Calculated properties

With r2SCAN+rVV10, we obtain for Ca5Sb2Te2 in Cmce (at 300 K) a median mean free path Λ of thermal energy carriers of 16 nm, a median group velocity of heat-carrying phonons of 2.2 km s⁻¹ and a median τph (heat carriers) of 7.2 ps.
With r2SCAN+U, we obtain for cobalt(II) carbonate in R3̄c (T = 300 K) a median mean free path Λ of thermal energy carriers of 19 nm, a median group velocity of heat-carrying phonons of 3.5 km s⁻¹ and a median τph (heat carriers) of 4.9 ps.
With r2SCAN meta-GGA, we obtain for BaSrCu2O4 in Amm2 (at 300 K) a median mean free path Λ of thermal energy carriers of 17 nm, a median group velocity of heat-carrying phonons of 2.6 km s⁻¹ and a median τph (heat carriers) of 6.7 ps.
Calculations on Ba₄O₆Pd in R3̄c (T = 600 K) with r2SCAN meta-GGA yield a median mean free path Λ of thermal energy carriers of 9.1 nm, a median group velocity of heat-carrying phonons of 2.1 km s⁻¹ and a median τph (heat carriers) of 4.2 ps.
Calculations on NiMoO4 in Cmcm (at 600 K) with r2SCAN+U yield a median mean free path Λ of thermal energy carriers of 18 nm, a median group velocity of heat-carrying phonons of 2.9 km s⁻¹ and a median τph (heat carriers) of 5.3 ps.
With r2SCAN+U, we obtain for Ba₂MnNbO₆ in I4/mmm (T = 600 K) a median mean free path Λ of thermal energy carriers of 7.7 nm, a median group velocity of heat-carrying phonons of 3.1 km s⁻¹ and a median τph (heat carriers) of 2.9 ps.
With r2SCAN meta-GGA, we obtain for Ru4Si3 in Pnma (at 600 K) a median mean free path Λ of thermal energy carriers of 9.4 nm, a median group velocity of heat-carrying phonons of 3.1 km s⁻¹ and a median τph (heat carriers) of 2.6 ps.
Calculations on BiNa₄Pu₃S₈ in R3̄m (T = 300 K) with r2SCAN meta-GGA yield a median mean free path Λ of thermal energy carriers of 22 nm, a median group velocity of heat-carrying phonons of 1.9 km s⁻¹ and a median τph (heat carriers) of 11 ps.
With r2SCAN meta-GGA, we obtain for MoNTa in P4/nmm (T = 300 K) a median mean free path Λ of thermal energy carriers of 88 nm, a median group velocity of heat-carrying phonons of 2.7 km s⁻¹ and a median τph (heat carriers) of 33 ps.
Calculations on CuRb₂S₄Ta in Fddd (T = 300 K) with r2SCAN+rVV10 yield a median mean free path Λ of thermal energy carriers of 10 nm, a median group velocity of heat-carrying phonons of 1.6 km s⁻¹ and a median τph (heat carriers) of 6.3 ps.
With r2SCAN meta-GGA, we obtain for D019 Co₃Mo (T = 600 K) a median mean free path Λ of thermal energy carriers of 11 nm, a median group velocity of heat-carrying phonons of 2.3 km s⁻¹ and a median τph (heat carriers) of 5.6 ps.
With r2SCAN+rVV10, we obtain for potassium tetrathiophosphate in Pnma (T = 300 K) a median mean free path Λ of thermal energy carriers of 8.0 nm, a median group velocity of heat-carrying phonons of 2.0 km s⁻¹ and a median τph (heat carriers) of 4.0 ps.
Calculations on ZnAlON in Pmc21 (at 300 K) with r2SCAN meta-GGA yield a median mean free path Λ of thermal energy carriers of 180 nm, a median group velocity of heat-carrying phonons of 4.0 km s⁻¹ and a median τph (heat carriers) of 46 ps.
Calculations on dichromium pentoxide in Pmmn (T = 600 K) with r2SCAN+U+rVV10 yield a median mean free path Λ of thermal energy carriers of 5.6 nm, a median group velocity of heat-carrying phonons of 3.0 km s⁻¹ and a median τph (heat carriers) of 2.0 ps.
With r2SCAN meta-GGA, we obtain for MnRuSnTa in F4̄3m (T = 600 K) a median mean free path Λ of thermal energy carriers of 19 nm, a median group velocity of heat-carrying phonons of 2.6 km s⁻¹ and a median τph (heat carriers) of 6.8 ps.
With r2SCAN meta-GGA, we obtain for GeLu₂O₅ in Pnma (T = 600 K) a median mean free path Λ of thermal energy carriers of 42 nm, a median group velocity of heat-carrying phonons of 2.9 km s⁻¹ and a median τph (heat carriers) of 11 ps.